Computed values

| formula | space group | system | theory | remark | result |
|---|---|---|---|---|---|
| NiInGaF6 | P312 | - | r2SCAN+U | - | Ni RMS displacement per axis at 0 K 0.045 Å; In RMS displacement per axis at 0 K 0.056 Å; Ga RMS displacement per axis at 0 K 0.042 Å; F RMS displacement per axis at 0 K 0.066 Å |
| V6GaAs | Pm-3 | - | r2SCAN | - | universal elastic anisotropy (A_U) 0.28 |
| K3ScCr2S6 | C2/m | - | r2SCAN + spin-orbit coupling | - | μ_orb of Cr (spins ∥ [0.47 0 1]) -0.018 Bohr magnetons; μ_orb of Cr (spins ∥ [1 0 −0.11]) -0.017 Bohr magnetons |
| K3Li2TlF9 | P-3m1 | - | HSE06 | - | theoretical VBM–CBM gap 0.3 eV |
| IrSbAs | P2_1/c | carbon-for-arsenic substitution | HSE06 | further charges may be stable | (1+/1-) CTL above the VBM 0.41 eV; (1+/1-) CTL below the CBM 0.87 eV |
| La2IrGa | P21/m | - | r2SCAN | - | electric field gradient V_zz at Ir -32.8 ×10²¹ V/m²; iridium electric field gradient (EFG) asymmetry parameter 0.63; unsigned quadrupole coupling constant (QCC) of Ir 647 MHz; max. NQR freq. (Ir) 344 MHz |
| BaLa2O4 | Fd-3m | V on La's site | r2SCAN with HSE06 band edges | further charges may be stable | (1-/2-) CTL above the VBM 4.46 eV; (1-/2-) CTL below the CBM 0.38 eV; (2-/3-) CTL above the VBM 4.76 eV; (2-/3-) CTL below the CBM 0.07 eV |
| PrBi2O4Br | P4/mmm | - | r2SCAN | - | polaron effective mass m_p* (holes) 2.3 mₑ |